When the recoil ejection of SiBr from the surface of (111) face of silicon with Br at a coverage of 7.8 nm⁻² substituting for H in an original termination of one H per outermost atom (1.15 nm² cell, 0 K, one simulation of a 16.16 eV kick along the outward normal to the whole SiBr unit, which is anchored by 3 Si-Si bonds and whose Si sits 2.23 Å below the top atom) is calculated with r2SCAN molecular dynamics, the normal kinetic energy of SiBr at 9.69 fs is 15.30 eV, the normal kinetic energy of SiBr at 19.92 fs is 13.28 eV, the normal kinetic energy of SiBr at 30.5 fs is 11.18 eV, the normal kinetic energy of SiBr at 41.6 fs is 9.83 eV, the normal kinetic energy of SiBr at 55.24 fs is 8.79 eV and the normal kinetic energy of SiBr at 67.69 fs is 7.98 eV.